Computed values

Formula, Space group, System, Method, Remark, Result, expt.
Cd3Zn2STe4, Cm, "-3.6% biaxial strain in the (010) plane, other dimensions held", DFT-r2SCAN, -, "energy relative to the unstrained cell 28.79 meV/atom; mean in-plane stress, positive in tension -4.553 GPa", -
orthorhombic AgBiS, Pnma, -, PET-OMat-S (machine-learned potential), -, shear modulus (Hill average) 6.64 GPa; Young's modulus (Hill average) 18.66 GPa; Poisson's ratio (Hill average) 0.406; longitudinal speed of sound in a polycrystal 2.507 km/s; transverse speed of sound in a polycrystal 0.999 km/s; elastic Debye temperature 109.6 K, -
monoclinic CdHgZn2TeSe3, Cm, -, PET-OMat-S (machine-learned potential), -, volume 28.4 Å³/atom, -
triclinic Zn4Sn3GeN8, P1, at 5 GPa, DFT-HSE06, -, longest distance from Ge to its first shell of neighbours 1.869 Å; change in volume -2.915 %, -
tetragonal Pd2Ag2Al, I4/mmm, -, DFT-PBEsol, -, volume 15.1 Å³/atom, -
Cs2Rb2BeAsP, R3m, -, DFT-HSE06, -, calculated band gap 1.45 eV, -
tetragonal FrNa2TaO4, I-42m, -, DFT-r2SCAN, without LO-TO splitting, top optical phonon 832 cm-1, -
tetragonal Pd8Al, I4/mmm, -, HSE12, -, density of states within about 0.2 eV of the Fermi level 0.585 states/eV per atom, -
trigonal CaMg2N2O8, P-3, -, DFT-PBEsol, -, energy of formation -1.38 eV/atom, -
orthorhombic Ru4Al3Sn, Pmmm, cell parameters taken from Ru4Al3Ge, DFT-HSE06, -, calculated band gap 0.00 eV, -
tetragonal ZrNbGa, I4/mmm, -, DFT-HSE06, -, calculated band gap 0.00 eV, -
HfMoWO8, P3m1, -, PBE0-1/3, -, calculated band gap 6.57 eV, -
TiS, P63/mmc, -, DFT-r2SCAN, doubtful: two programs disagree under PBEsol, resistivity from phonons at 300 K (in the basal plane) 54.83 μΩ cm, -
trigonal Hf3C2O, P-3m1, -, HSE12s+SOC, -, calculated band gap 0.00 eV, -
tetragonal K4GaBr5, I4, -, DFT-r2SCAN, -, volume 35.3 Å³/atom, -
cubic Cr3PdN, Pm-3m, -, DFT-PBEsol, -, calculated band gap 0.00 eV, -
tetragonal LaLuCu2O2S2, P4mm, -, MACE-MPA-0+D3(BJ) (machine-learned potential), -, lowest optical phonon at the zone centre (negative if imaginary) 46.72 cm⁻¹, -
ZrFeIrIn, F-43m, -, SOGGA, without LO-TO splitting, top optical phonon 216 cm-1, -
InCu, P63/mmc, -, DFT (LDA), -, lowest optical phonon at the zone centre (negative if imaginary) 108.9 cm⁻¹, -
orthorhombic Hf3MoN4, Pmm2, -, PET-OMAD-S (machine-learned potential), -, shear modulus (Hill average) 146.0 GPa; Young's modulus (Hill average) 369.8 GPa; Poisson's ratio (Hill average) 0.267; longitudinal speed of sound in a polycrystal 5.928 km/s; transverse speed of sound in a polycrystal 3.343 km/s; elastic Debye temperature 498.9 K, -
hexagonal CaVB4, P6/mmm, -, r2SCAN+rVV10, -, volume 9.6 Å³/atom, -
chalcopyrite cadmium tin diarsenide, I-42d, biaxially strained by -1.5% in the (100) plane, DFT-HSE06, -, calculated band gap 0.30 eV, "unstrained CdSnAs2 (chalcopyrite, I-42d): band gap 0.26 eV (0 K)"
monoclinic InGaAl2SbAs3, Cm, -, DFT-HSE06, -, energy of formation -0.41 eV/atom, -
AlN, F-43m, "-1.5% uniaxial strain along [111], other dimensions held", MEAM (force field), -, "energy relative to the unstrained cell 2.752 meV/atom; uniaxial stress, positive in tension -5.712 GPa", -